Calculated properties

r²SCAN+rVV10 with HSE06 band edges run on Fm-3m K2O(110) on P63/mmc GaS(0001) finished: ΔE_v (K2O relative to GaS) = 1.46 eV, ΔE_c (K2O relative to GaS) = 2.39 eV
r²SCAN+rVV10 run on 2D heterostructure MoTe2/InSe finished: binding energy between the layers = 14.11 meV Å⁻², interfacial distance = 3.722 angstrom, interface dipole barrier = -0.086 eV